Computed values

2×1-reconstructed Si(100) with both atoms of each dimer terminated by one H apiece, reaction RuCpEt(CO)2 → Ru(C5H5)(CO)2* + Et* (opening one of the surface's Si-Si bonds; RuCpEt(CO)2 = dicarbonyl(cyclopentadienyl)(ethyl)ruthenium), A = 1.18 nm² per cell
functional: HSE06-D3(BJ)//r2SCAN+rVV10
remark: r2SCAN+rVV10 missed its lab check on barriers
barrier height measured from the adsorbed state: 2.22 eV
ETS − E(separated reactants): 1.59 eV

N-doped amorphous Ga-Zn-O (one N_O, Ga:Zn = 1:1), EF at CBM, vs. ½N2 and ½O2, original O-site coordination: 1 Ga (1.80 Å) + 2 Zn (1.85, 1.96 Å)
functional: r2SCAN meta-GGA
remark: a learned potential made the glass; not checked against measurements, and a related check on crystals missed; a single hole may be bound too weakly; one site in one model
formation energy in charge state 0: 4.50 eV

yttrium-doped R3m InGaZnO4 with a dopant concentration of 3.1×10²¹ cm⁻³ (25% of the zinc sites), crystalline, Ga and Zn in distinct layers, ordered neutral dopants, lattice constants fixed at pristine r2SCAN values, SOC neglected
functional: TASK on r2SCAN geometries
remark: not checked against measurements
rigid-band Fermi level above the CBM of the pristine host at the same electron density: 1.899 eV
Fermi-level density of states N(EF) for the same number of electrons in rigid host bands: 3.3e+21 per eV per cm³

ZrO2:N in the monoclinic P21/c phase, N on 6.25% of the anion sublattice, compensating V_O on 3.12% of sites, Zr32O58N4 cell at its equilibrium lattice parameters
functional: HSE06 on r2SCAN+rVV10 geometries
remark: not checked against measurements
calculated band gap (counting any defect levels): 4.4 eV

hydroxylated α-Al2O3(0001), with 15.3 bridging OH per nm², ordered monolayer of the silanetriol C4H12O3Si (O-H* + R-Si(OH)3 → O-Si(OH)2R* + H2O, R = butyl), 3.41 molecules per nm², 2 per cell
functional: optB88-vdW on rev-vdW-DF2 geometries
remark: not checked against measurements; the silanes aren't cross-linked
SAM formation energy per molecule vs the unfunctionalized surface and gas-phase precursor (negative if exothermic): -0.94 eV

elementary step HCOOH* → HCO* + OH* on Mo(110) at an F precoverage of 10.7 nm⁻², in-plane cell area 1.12 nm²
functional: rev-vdW-DF2
remark: this method missed its lab check on clean surfaces' barriers; the layer has a lower arrangement that the search missed; the barrier may be too high, as the path starts above the reactants' lowest state; the layer rearranges into a higher form than its reference, and a lower one may exist
TS energy shift, covered minus clean surface, gas-referenced: 0.55 eV

the gas-phase dissociation WF5(OEt)⁺ → WF4(OEt) + F⁺
functional: ωB97M-V//ωB97X-D3(BJ)
remark: not checked against measurements; the ion is at best metastable
energy change on dissociation at 0 K: 11.49 eV

amorphous InGaZnO4, 10 non-hydroxyl O atoms (those within 4 Å of the defect) at interstitial H (charge -1; as a hydroxyl; nearest metals Zn at 2.3 Å, Zn at 2.5 Å, Zn at 2.6 Å, In at 2.7 Å and Ga at 3.3 Å)
functional: r2SCAN meta-GGA
remark: not checked against measurements; a learned potential made the glass; it may ionize in a larger cell; metals trap two of the electrons, and in HSE06 such forms are almost never as stable as charge +1; without the cell's charged background, about 0.2 eV higher per unit of positive charge
average O 1s XPS binding-energy shift (initial-state approximation, referenced to the same atoms without the defect): 0.08 eV

aqueous [Ta(C3H4O3)(OH)3(H2O)], distorted octahedral, singlet, ligand bound by 1 alcohol O and 1 carboxyl O; ligand, in any protonation state: L-lactate
functional: ωB97M-V/SMD//B3LYP-D4 with no outer waters
orbital energy of the HOMO: -10.066 eV
LUMO level (possibly a diffuse orbital): 0.707 eV
solvation free energy (continuum model): -153.0 kJ/mol
dipole moment μ: 10.22 D

reaction of SiH2(NH2)-NHSiH3 (H-rich nitride or polysilazane model cluster) with HF2⁻ in water to break the Si–N bond, 3 additional explicit H₂O, etchant at 1 mol L⁻¹, associative reaction path
functional: LC-ωPBE-D3(BJ)/SMD//B3LYP-D4
remark: this method missed its lab check
Gibbs free energy of the reactant complex relative to the separated reactants at 25 °C: 21.9 kJ/mol
ΔG of TS1 for Si-F bond formation at 25 °C with respect to the separate reactants: 37.1 kJ/mol
free energy of intermediate 1 (adduct) at 25 °C with respect to the separated reactants: -33.8 kJ/mol
ΔG(separated reactants → transition state 2) for forming the Si–F bond at 25 °C: 12.5 kJ/mol
Gibbs energy ΔG of the 2nd intermediate (addition complex) relative to the infinitely separated reactants at 25 °C: -6.3 kJ/mol
ΔG‡ for H transfer via TS3 measured from the separated reactants at 25 °C: 3.3 kJ/mol

MoSi2 (space group I4/mmm), Ga on Mo's site
functional: DFT (PBEsol)
remark: not checked against measurements; may not be converged with the cell's size
relative formation energy of Ga (most stable site = 0) under extreme Mo-rich conditions, at which a native defect forms at no energy cost: 7.63 eV
relative formation energy of Ga (most stable site = 0) under extreme Si-rich conditions, at which a native defect forms at no energy cost: 0.00 eV
relative formation energy of Ga (most stable site = 0) at chemical potentials midway between the two limits: 3.32 eV

gas-phase reaction AsMe2I → AsMe2 + I
functional: a collision-limit estimate on ωB97M(2)//PBE0-D3(BJ)
remark: not checked against measurements
upper-limit estimate of log10(k∞ / s⁻¹) at T = 200 °C: -8.3
upper-limit estimate of log10(k∞ / s⁻¹) at T = 300 °C: -4.1
upper-limit estimate of log10(k∞ / s⁻¹) at T = 400 °C: -1.1

180° ferroelectric domain wall lying in the (11-20) plane of wurtzite Al0.583Sc0.417N, {11-20} inversion domain boundary, 240 sites, one random draw of the alloy disorder
functional: r2SCAN+rVV10
remark: not checked against measurements
wall energy: 182 mJ/m²
mean ΔEDW,mig (flat wall, single step): 139 mJ/m²

alpha-quartz SiO2, N replacing O (N_O), charge +1, spin 1, about C1 symmetry, nucleus: O with 2 Si at 1.58 to 1.63 Å, 2.66 Å from the atom with the most spin
functional: r2SCAN on HSE06 geometries
remark: HSE06, which gave the structure, may spread the hole too far; in a test radical the isotropic part was over 25% off the all-electron value
¹⁷O Fermi contact term: -4.38 MHz
anisotropic part b of the ¹⁷O hyperfine interaction (A∥ = a_iso + 2b): -3.04 MHz

wurtzite GaN (space group P63mc), As on Ga's site, charge +2, no free-carrier scattering, 1e20 defects/cm³
functional: HSE06 (partly with r2SCAN force constants) + T-matrix and Boltzmann transport
remark: the same calculation in r2SCAN missed its lab check on dopants that give free carriers; the defect's scattering is probably a little low
κ_lat perpendicular to c at 300 K: 181 W/(m K)
κph(300 K) along c: 170 W/(m K)

trigonal LiNbO3, interstitial Ti (Ti_i)
functional: DD-RSH-CAM
remark: the guest may have taken a host atom's site; this charge state isn't settled
nearest-neighbor Ti-O distance (charge state +4): 1.88 angstrom
nearest-neighbor Ti-O distance (charge state +3): 1.95 angstrom

isolated system of one neutral carbon atom and one neutral oxygen atom, energies in the center-of-mass system, collision at zero impact parameter, lowest state found
functional: scalar-relativistic PBE0
remark: not checked against measurements
distance of closest approach at 1000 eV: 0.2164 angstrom
distance of closest approach at 3000 eV: 0.1174 angstrom

wurtzite ZnO doped with 58.3% Mg on the cation sites, unstressed, one Mg28Zn20O48 SQS, uniform polarity inversion across the flat-layer hexagonal state
functional: DFT-LDA
spontaneous polarization Ps (half the switched charge along c): 81.3 μC cm⁻²

alpha-Ge, interstitial Si (Si_i), [defect] = 1×10²⁰ cm⁻³, q = +2, ignoring scattering from mobile carriers
functional: r2SCAN + T-matrix and Boltzmann transport
remark: this method missed its lab check on dopants that give free carriers
κL (300 K, massless defect, IFC perturbation only): 43.0 W/(m K)

lattice diffusion of Mn in fcc Cu
functional: DFT (PBEsol)
remark: the same calculation in r2SCAN missed its lab check
energy of substitutional Mn above the most favourable Mn configuration there: 0.00 eV
ΔE(Mn_Cu–V_Cu) vs. the lowest-energy Mn configuration there: 1.25 eV

AlN (space group P63mc, No. 186), periodically ordered alloy containing 1 Y_Al per 8 Al lattice sites, wurtzite, charge-neutral Al7YN8 supercell, space group P3m1, (10-10)[-12-10] shear, other stress components relaxed
functional: r2SCAN meta-GGA
volume strain εV under 1.4% applied shear strain: 0.0 %
volume strain εV under 3.5% applied shear strain: 0.0 %
volume strain εV under 7% applied shear strain: -0.2 %
volume strain εV under 10.5% applied shear strain: -0.5 %
volume strain εV under 14% applied shear strain: -1.0 %
volume strain εV under 17.5% applied shear strain: -1.5 %

2H-WSe2 (P63/mmc) substitutionally doped with arsenic to 5.0×10²⁰ cm⁻³ (1.56% of the selenium sites), bulk layered material, ordered neutral dopants, lattice constants fixed at pristine r2SCAN+rVV10 values, SOC neglected
functional: r2SCAN on r2SCAN+rVV10 geometries
remark: the same calculation in HSE06 missed its lab check; the sampled k-points may miss some valleys
m*_opt (holes): 0.940 mₑ
ħω_p: 0.860 eV

amorphous In-Ga-Zn oxide (In:Ga:Zn = 1:3:6), H atom (neighbours Ga at 1.62 Å (which has 3 O), Zn at 1.84 Å (3 O); nearest O at 2.66 and 2.80 Å) at an O vacancy holding two H (charge 0; as two H on metals; the missing O was bonded to 1 Ga and 3 Zn; nearest metals Ga at 1.9 Å, Zn at 2.0 Å, Zn at 2.0 Å, Zn at 2.3 Å and Ga at 3.4 Å)
functional: HSE06 on r2SCAN geometries
remark: such values missed their lab check, which had only other elements; a learned potential made the glass
NQCC C_Q for ²H: 0.075 MHz
η (EFG): 0.24

Rh (space group Fm-3m, No. 225), one phosphorus atom captured by a single vacancy, phosphorus uptake from PH3 with H2 evolution, at a site bordered by 12 Rh, counting the cost of creating the vacancy
functional: r2SCAN meta-GGA
remark: not checked against measurements
heat of solution without zero-point correction: -0.31 eV